First-principles data

(100)-oriented CaPtPdGa5 surface in Imm2, 9.8 Å film by GGA-PBEsol → surface energy 1.1 J/m2
Ir3Te8 in R-3, I substituting for Te (4-fold site), 1 in 32 by r²SCAN → substitution energy 0.8 eV